DFT results

| formula | case | functional | remark | result |
|---|---|---|---|---|
| a shorted capacitor of polar (Pca21) Hf0.5Zr0.5O2 (001) between Ta-ended TaN(111) electrodes | 8 cation planes thick, ordered alloy, rock-salt TaN strained to fit the film, abrupt single-domain model, polarization counted from cubic fluorite, planes counted from the interface that the polarization points away from | r2SCAN+rVV10 | not checked against measurements; an electrode reconstructed | plane-resolved DOS at E = EF in cation plane no. 7 0.0080 per eV per cation; plane-resolved DOS at E = EF in cation plane no. 8 0.19 per eV per cation |
| shorted parallel-plate capacitor made of (0001)-oriented WZ Al0.75Sc0.25N and (111)-oriented, tantalum-terminated TaN electrodes | 8 cation planes thick, ordered alloy with zigzag chains of the rarer cation, rock-salt TaN strained to fit the film, abrupt single-domain model, planes counted from the interface that the polarization points away from | r2SCAN+rVV10 | not checked against measurements; an electrode reconstructed | plane-resolved DOS at E = EF in cation plane no. 7 0.0024 per eV per cation; plane-resolved DOS at E = EF in cation plane no. 8 0.019 per eV per cation |
| short-circuited WSi2/o-Hf0.5Zr0.5O2/WSi2 heterostructure (polar Pca2_1 phase, Si-terminated electrodes, all layers (001)-oriented) | 8 cation planes thick, ordered alloy, tetragonal WSi2 strained to fit the film, abrupt single-domain model, polarization counted from cubic fluorite, polarized from bottom to top, with one O moved from the film's outermost layer into the electrode at the top interface, one per 53 Å², neutral cell, planes counted from the interface that the polarization points away from | r2SCAN+rVV10 | not checked against measurements | plane-resolved DOS at E = EF in cation plane no. 7 0.016 per eV per cation; plane-resolved DOS at E = EF in cation plane no. 8 0.18 per eV per cation |
| wurtzite Al0.67Sc0.33N(0001) thin-film capacitor with its top and bottom Pt(111) electrodes shorted together | 8 cation planes thick, ordered alloy with zigzag chains of the rarer cation, fcc Pt strained to fit the film, abrupt single-domain model, with Al in place of all the outermost cations at its top interface, polarized toward the top interface, planes counted from the interface that the polarization points away from | r2SCAN+rVV10 | not checked against measurements | plane-resolved DOS at E = EF in cation plane no. 7 0.012 per eV per cation; plane-resolved DOS at E = EF in cation plane no. 8 0.0074 per eV per cation |
| wurtzite AlN(0001) thin-film capacitor with its top and bottom Pt(001) electrodes shorted together | 8 cation planes thick, fcc Pt strained to fit the film, abrupt single-domain model, planes counted from the interface that the polarization points away from | r2SCAN+rVV10 | not checked against measurements | plane-resolved DOS at E = EF in cation plane no. 7 0.0041 per eV per cation; plane-resolved DOS at E = EF in cation plane no. 8 0.010 per eV per cation |
| a shorted capacitor of polar (Pca21) Hf0.5Zr0.5O2 (001) between Mo(110) electrodes | 8 cation planes thick, ordered alloy, bcc Mo strained to fit the film, abrupt single-domain model, polarization counted from cubic fluorite, with Y in place of all the outermost cations and 1/2 O removed for each outermost cation at its top interface, polarized toward the top interface, planes counted from the interface that the polarization points away from | r2SCAN+rVV10 | not checked against measurements | plane-resolved DOS at E = EF in cation plane no. 7 0.012 per eV per cation; plane-resolved DOS at E = EF in cation plane no. 8 0.17 per eV per cation |
| T-phase (P4mm) KNbO3 (001) layer between two grounded Rh (001) contacts | 17 cation planes thick, ending in NbO2, fcc Rh strained to fit the film, abrupt single-domain model, planes counted from the interface that the polarization points away from | r2SCAN+rVV10 | not checked against measurements | plane-resolved DOS at E = EF in cation plane no. 7 0.0044 per eV per cation; plane-resolved DOS at E = EF in cation plane no. 8 0.00023 per eV per cation; plane-resolved DOS at E = EF in cation plane no. 9 0.026 per eV per cation; plane-resolved DOS at E = EF in cation plane no. 10 0.00095 per eV per cation; plane-resolved DOS at E = EF in cation plane no. 11 0.096 per eV per cation; plane-resolved DOS at E = EF in cation plane no. 12 0.0024 per eV per cation |
| a shorted capacitor of tetragonal (P4mm) BaTiO3 (001) between Pt(001) electrodes | 17 cation planes thick, ending in BaO, at -3% biaxial strain, fcc Pt strained to fit the film, single domain, planes counted from the interface that the polarization points away from | r2SCAN+rVV10 | not checked against measurements; an interface reacted | plane-resolved DOS at E = EF in cation plane no. 7 3.4e-07 per eV per cation; plane-resolved DOS at E = EF in cation plane no. 8 2.3e-06 per eV per cation; plane-resolved DOS at E = EF in cation plane no. 9 2.3e-08 per eV per cation; plane-resolved DOS at E = EF in cation plane no. 10 1.1e-06 per eV per cation; plane-resolved DOS at E = EF in cation plane no. 11 3.4e-08 per eV per cation; plane-resolved DOS at E = EF in cation plane no. 12 1.5e-05 per eV per cation |
| a shorted capacitor of wurtzite GaN (0001) between Nb-ended NbN(111) electrodes | 8 cation planes thick, rock-salt NbN strained to fit the film, single domain, planes counted from the interface that the polarization points away from | r2SCAN+rVV10 | not checked against measurements; an interface reacted | plane-resolved DOS at E = EF in cation plane no. 7 0.046 per eV per cation; plane-resolved DOS at E = EF in cation plane no. 8 0.16 per eV per cation |
| TiN/o-Hf0.5Zr0.5O2/TiN stack in short circuit ((001)-oriented Pca2_1 film, Ti-terminated (111) electrodes) | 8 cation planes thick, ordered alloy, rock-salt TiN strained to fit the film, abrupt single-domain model, polarization counted from cubic fluorite, with 1/2 O removed for each outermost cation at its top interface, polarized away from the top interface, planes counted from the interface that the polarization points away from | r2SCAN+rVV10 | not checked against measurements; the film became distorted at an interface | plane-resolved DOS at E = EF in cation plane no. 7 0.057 per eV per cation; plane-resolved DOS at E = EF in cation plane no. 8 0.33 per eV per cation |
| shorted parallel-plate capacitor made of (0001)-oriented WZ Al0.67Sc0.33N and (111)-oriented, titanium-terminated TiN electrodes | 8 cation planes thick, ordered alloy with zigzag chains of the rarer cation, at -1% biaxial strain, rock-salt TiN strained to fit the film, abrupt single-domain model, planes counted from the interface that the polarization points away from | r2SCAN+rVV10 | not checked against measurements; the electrode is strained by up to 6.5% | plane-resolved DOS at E = EF in cation plane no. 7 0.0060 per eV per cation; plane-resolved DOS at E = EF in cation plane no. 8 0.020 per eV per cation |
| shorted parallel-plate capacitor made of (0001)-oriented WZ Al0.67Sc0.33N and (111)-oriented, carbon-terminated TaC electrodes | 8 cation planes thick, ordered alloy with zigzag chains of the rarer cation, rock-salt TaC strained to fit the film, abrupt single-domain model, planes counted from the interface that the polarization points away from | r2SCAN+rVV10 | not checked against measurements | plane-resolved DOS at E = EF in cation plane no. 7 0.00074 per eV per cation; plane-resolved DOS at E = EF in cation plane no. 8 0.0057 per eV per cation |
| shorted parallel-plate capacitor made of (0001)-oriented WZ AlN and (111)-oriented, titanium-terminated TiN electrodes | 10 cation planes thick, rock-salt TiN strained to fit the film, abrupt single-domain model, planes counted from the interface that the polarization points away from | r2SCAN+rVV10 | not checked against measurements | plane-resolved DOS at E = EF in cation plane no. 7 2.5e-05 per eV per cation; plane-resolved DOS at E = EF in cation plane no. 8 0.00015 per eV per cation; plane-resolved DOS at E = EF in cation plane no. 9 0.0014 per eV per cation; plane-resolved DOS at E = EF in cation plane no. 10 0.0037 per eV per cation |
| shorted parallel-plate capacitor made of (0001)-oriented WZ Al0.75Sc0.25N and (111)-oriented, zirconium-terminated ZrN electrodes | 8 cation planes thick, ordered alloy with zigzag chains of the rarer cation, rock-salt ZrN strained to fit the film, abrupt single-domain model, planes counted from the interface that the polarization points away from | r2SCAN+rVV10 | not checked against measurements | plane-resolved DOS at E = EF in cation plane no. 7 0.0054 per eV per cation; plane-resolved DOS at E = EF in cation plane no. 8 0.030 per eV per cation |
| MFM capacitor at V = 0 (film: Pca21 Hf0.5Zr0.5O2 (001), both electrodes: W (110)) | 8 cation planes thick, ordered alloy, bcc W strained to fit the film, abrupt single-domain model, polarization counted from cubic fluorite, with 1 O removed for each outermost cation at its top interface, polarized toward the top interface, planes counted from the interface that the polarization points away from | r2SCAN+rVV10 | not checked against measurements | plane-resolved DOS at E = EF in cation plane no. 7 0.058 per eV per cation; plane-resolved DOS at E = EF in cation plane no. 8 0.43 per eV per cation |
| short-circuited metal-ferroelectric-metal capacitor of P4mm BaTiO3(001) with SrO-terminated SrRuO3(001) as the metal | 17 cation planes thick, ending in TiO2, cubic perovskite SrRuO3 strained to fit the film, abrupt single-domain model, with Zr in place of all the outermost cations at its top interface, polarized away from the top interface, planes counted from the interface that the polarization points away from | r2SCAN+rVV10 | not checked against measurements | plane-resolved DOS at E = EF in cation plane no. 7 2e-06 per eV per cation; plane-resolved DOS at E = EF in cation plane no. 8 3.4e-08 per eV per cation; plane-resolved DOS at E = EF in cation plane no. 9 2.3e-06 per eV per cation; plane-resolved DOS at E = EF in cation plane no. 10 1.3e-07 per eV per cation; plane-resolved DOS at E = EF in cation plane no. 11 2.3e-05 per eV per cation; plane-resolved DOS at E = EF in cation plane no. 12 1.9e-06 per eV per cation |
| wurtzite GaN(0001) thin-film capacitor with its top and bottom Rh(111) electrodes shorted together | 8 cation planes thick, fcc Rh strained to fit the film, abrupt single-domain model, planes counted from the interface that the polarization points away from | r2SCAN+rVV10 | not checked against measurements | plane-resolved DOS at E = EF in cation plane no. 7 0.023 per eV per cation; plane-resolved DOS at E = EF in cation plane no. 8 0.056 per eV per cation |
| SrMoO3(001)/wz-Al0.67Sc0.33N(0001)/SrMoO3(001) heterostructure in short circuit with MoO2 electrode termination at both interfaces | 8 cation planes thick, ordered alloy with zigzag chains of the rarer cation, cubic perovskite SrMoO3 strained to fit the film, single domain, polarity named as it started, planes counted from the interface that the polarization points away from | r2SCAN+rVV10 | not checked against measurements; the film didn't stay uniform, so its phase and any polarization are only the starting ones; an electrode reconstructed; an interface reacted | plane-resolved DOS at E = EF in cation plane no. 7 0.0045 per eV per cation; plane-resolved DOS at E = EF in cation plane no. 8 0.052 per eV per cation |
| wurtzite-phase Ga0.67Sc0.33N (0001) layer between two grounded N-terminated WN (0001) contacts | 8 cation planes thick, ordered alloy with zigzag chains of the rarer cation, NiAs-type WN strained to fit the film, abrupt single-domain model, planes counted from the interface that the polarization points away from | r2SCAN+rVV10 | not checked against measurements; an electrode reconstructed | plane-resolved DOS at E = EF in cation plane no. 7 0.0049 per eV per cation; plane-resolved DOS at E = EF in cation plane no. 8 0.0062 per eV per cation |
| wurtzite-phase Al0.75Sc0.25N (0001) layer between two grounded B-terminated ZrB2 (0001) contacts | 8 cation planes thick, ordered alloy with zigzag chains of the rarer cation, AlB2-type ZrB2 strained to fit the film, abrupt single-domain model, planes counted from the interface that the polarization points away from | r2SCAN+rVV10 | not checked against measurements | plane-resolved DOS at E = EF in cation plane no. 7 0.0024 per eV per cation; plane-resolved DOS at E = EF in cation plane no. 8 0.018 per eV per cation |
| short-circuited Zr(0001)/wurtzite Al0.67Sc0.33N(0001)/Zr(0001) capacitor | 8 cation planes thick, ordered alloy with zigzag chains of the rarer cation, hcp Zr strained to fit the film, single domain, planes counted from the interface that the polarization points away from | r2SCAN+rVV10 | not checked against measurements; an interface reacted | plane-resolved DOS at E = EF in cation plane no. 7 0.016 per eV per cation; plane-resolved DOS at E = EF in cation plane no. 8 0.074 per eV per cation |
| shorted parallel-plate capacitor made of (0001)-oriented WZ Zn0.67Mg0.33O and (111)-oriented, tantalum-terminated TaN electrodes | 8 cation planes thick, ordered alloy with zigzag chains of the rarer cation, rock-salt TaN strained to fit the film, single domain, planes counted from the interface that the polarization points away from | r2SCAN+rVV10 | not checked against measurements; an interface reacted | plane-resolved DOS at E = EF in cation plane no. 7 0.024 per eV per cation; plane-resolved DOS at E = EF in cation plane no. 8 0.041 per eV per cation |
| a shorted capacitor of wurtzite AlN (0001) between Ir(110) electrodes | 8 cation planes thick, fcc Ir strained to fit the film, abrupt single-domain model, planes counted from the interface that the polarization points away from | r2SCAN+rVV10 | not checked against measurements | plane-resolved DOS at E = EF in cation plane no. 7 0.0085 per eV per cation; plane-resolved DOS at E = EF in cation plane no. 8 0.015 per eV per cation |
| SrRuO3(001)/wz-Al0.67Sc0.33N(0001)/SrRuO3(001) heterostructure in short circuit with SrO electrode termination at both interfaces | 8 cation planes thick, ordered alloy with zigzag chains of the rarer cation, cubic perovskite SrRuO3 strained to fit the film, abrupt single-domain model, polarity named as it started, planes counted from the interface that the polarization points away from | r2SCAN+rVV10 | not checked against measurements; the electrode is strained by up to 6.2%; the film didn't stay uniform, so its phase and any polarization are only the starting ones; an electrode reconstructed | plane-resolved DOS at E = EF in cation plane no. 7 0.00082 per eV per cation; plane-resolved DOS at E = EF in cation plane no. 8 0.0041 per eV per cation |